DFT results

We ran vdW-DF2 on S substituting for O in Ba2FeNbO6 in Fm-3m (1 in 24) (remark: not the ground state) and found that its net spin magnetic moment per cell is 20 Bohr magnetons and its largest local spin magnetic moment μ_spin is 3.895 Bohr magnetons.